α-cristobalite SiO2(101) with 4.9 single silanols per nm², etch step (*O)3Si(NH2) + HF(g) → (*O)2SiF(NH2) + *OH (HF breaking the Si-O back bond), 1.63 nm² cell; r²SCAN+rVV10; zero-point vibrational energy (ZPVE) correction to the barrier height from the adsorbed state -0.03 eV; zero-point energy correction to the TS energy with respect to the isolated reactants 0.04 eV; ΔE_ZPE of adsorption into the pre-reaction state 0.07 eV; zero-point energy correction to the reaction energy relative to the separated reactants 0.12 eV
bare silicon (001) wafer surface, 2×1 reconstructed, reaction SiH3Cl(g) → SiH2Cl* + H* (dissociative adsorption) at neighbouring atoms of two dimers in one row (bare Si and bare Si), 2.36 nm² cell; r²SCAN+rVV10; ZPE(TS) − ZPE(adsorbed state) -0.06 eV; ZPE correction to the transition state energy, referenced to the separated reactants -0.03 eV; ZPE(adsorbed state before reaction) − ZPE(separated reactants) 0.02 eV